Computed values

1. RbLuFeO3 [#63]: r²SCAN+U mean Bader charge (Rb) 0.85 e, mean Bader charge (Lu) 2.12 e, mean Bader charge (Fe) 1.25 e, mean Bader charge (O) -1.41 e